DFT results

Crystal; Symmetry; System; measured; Method; Remark; Result
orthorhombic MnFe₂Ni₉; Cmmm; -0.8% biaxial strain in the (001) plane; -; PBEsol; -; volume 10.6 Å³/atom
FeBr₂; -; nanosheet, +3% biaxial strain in its plane; -; RPBE; -; work function 5.31 eV
monoclinic In₂Ga₂N₃Sb; Pm; -; -; PBE; -; formation energy 0.06 eV/atom
trigonal MoSeTe; P3̄m1; -; -; PBE+D3(BJ); -; "lattice constant a 3.386 Å; lattice constant c 13.22 Å; density 7.651 g/cm³; mean distance to the nearest neighbour 2.597 Å; shortest distance from Mo to its first shell of neighbours 2.541 Å; longest distance from Mo to its first shell of neighbours 2.708 Å"
tetragonal YScAlN₃; I4mm; -; -; CHGNet 0.3.0+D3(BJ) (machine-learned potential); -; volume 11.7 Å³/atom
orthorhombic Co₃Ni₂Cu₃Al₈; Pmm2; at 20 GPa; -; PBEsol; -; "density of states within about 0.4 eV of the Fermi level 0.359 states/eV per atom; spin polarisation near the Fermi level 3.88 %; largest spin moment on one atom 0.291 μB"
hexagonal ZrC; P6₃mc; started as P63mc (form 1); -; PBE0@PBE; -; theoretical band gap 1.80 eV
monoclinic AlPO₄; P2₁; -; AlPO4 (berlinite, P3121): density 2.64 g/cm³ (natural crystal); PBE; -; "lattice constant a 5.087 Å; lattice constant b 8.487 Å; lattice constant c 5.161 Å; density 2.088 g/cm³; mean distance to the nearest neighbour 1.573 Å; β of the conventional cell 119.5 °"
tetragonal ordered Sn₀.₂Si₀.₈C; I4̄m2; -; -; PBEsol; -; lowest optical phonon at the zone centre (negative if imaginary) 139.6 cm⁻¹
cubic Cs₂MoCdF₆; Fm3̄m; -; -; PW91; -; magnetic moment 0.20 μB/atom
Sn4SSe6Te; Pm; on the lattice of Mo4SSe6Te; -; PBE+D3(BJ); -; density of states within about 0.4 eV of the Fermi level 0.450 states/eV per atom
FePtNi2; F-43m; -; -; PBEsol; doubtful: a missing or small moment may come from starting with too little spin, or none; volume 11.7 Å³/atom
monoclinic MoTi₇N₈; P2/m; -; -; PET-OMAD-S (machine-learned potential); -; lowest optical phonon at the zone centre (negative if imaginary) -174.0 cm⁻¹
monoclinic TiPdSi₂; P2₁/m; -; -; PBEsol; -; volume 14.7 Å³/atom
InAlO3; R32; -0.75% biaxial strain in the (11-20) plane; -; MACE-MPA-0 (machine-learned potential); -; volume 10.7 Å³/atom
tetragonal ZnSn₄SeTe₄; I4mm; -; -; PET-MAD-S 1.6 (machine-learned potential); -; volume 30.0 Å³/atom
B4 MgSe; -; -; MgSe (zinc blende, F-43m): band gap 4.05 eV (300 K); PBEsol; -; theoretical smallest direct gap 2.410 eV
GaS; -; nanosheet, +2.4% biaxial strain in its plane; -; r²SCAN+SOC; -; lowest optical phonon at the zone centre (negative if imaginary) 73.36 cm⁻¹
ZrGe2SiO8; Imm2; -; -; LDA; -; energy relative to the Cmm2 order -4.754 meV/atom
trigonal HfZrNbN₃; P3m1; -; -; PET-OMat-S (machine-learned potential); -; formation energy -1.54 eV/atom
NiCuAl; F-43m; on the lattice of RuCuAl; -; WC; -; magnetic moment 0.00 μB/atom
triclinic NaH₂As₃O₉; P1̄; -; -; PBEsol; -; electron effective mass 0.50 m_e
monoclinic ordered Zn₃Ga₀.₅Al₁.₅O₆; Cm; -; -; SevenNet-l3i5 (machine-learned potential); -; "shear modulus (Hill average) 49.16 GPa; Young's modulus (Hill average) 134.1 GPa; Poisson's ratio (Hill average) 0.364; longitudinal speed of sound in a polycrystal 6.775 km/s; transverse speed of sound in a polycrystal 3.133 km/s; elastic Debye temperature 471.4 K"
trigonal ordered Sn₀.₅Si₀.₅C; P3m1; -; -; PET-OMAD-S (machine-learned potential); -; lowest optical phonon at the zone centre (negative if imaginary) 81.24 cm⁻¹
MgSiNSb; P3m1; +2% uniaxial strain along [0001]; -; SevenNet-0+D3(BJ) (machine-learned potential); doubtful: it relaxed to a cell whose proportions differ from the given one's by over 8%; "energy relative to the unstrained cell 2.042 meV/atom; uniaxial stress, positive in tension 1.757 GPa"
orthorhombic In₂Te₃; Imm2; -; In2Te3 (F-43m): smallest direct gap 1.14 eV (298 K); PBEsol0; -; theoretical smallest direct gap 1.260 eV
PbSi2CGe2; Imm2; -; -; PBEsol; -; formation energy 0.44 eV/atom
Pb7S4Se3; R3m; -; -; PET-OMat-S (machine-learned potential); -; bulk modulus 48 GPa
monoclinic PbGe₅; C2/m; -1.5% uniaxial strain along [100]; -; PBE; -; "lattice constant a 15.59 Å; lattice constant b 4.142 Å; lattice constant c 10.24 Å; density 5.948 g/cm³; mean distance to the nearest neighbour 2.542 Å; shortest distance from Ge to its first shell of neighbours 2.453 Å"
trigonal ordered MoSe₀.₂₅Te₁.₇₅; P3m1; +1% biaxial strain in the (0001) plane; -; HSE06@PBE; -; theoretical band gap 0.77 eV
monoclinic Co₅Pd₃; C2/m; -4.5% uniaxial strain along [010]; -; MEAM (force field); -; "energy relative to the unstrained cell 23.11 meV/atom; uniaxial stress, positive in tension -13.81 GPa"
rhombohedral ordered Sc₀.₄In₀.₄Ga₀.₂N; R3m; +1% biaxial strain in the (0001) plane; -; MACE-MPA-0 (machine-learned potential); -; "energy relative to the unstrained cell 2.878 meV/atom; mean in-plane stress, positive in tension 3.842 GPa"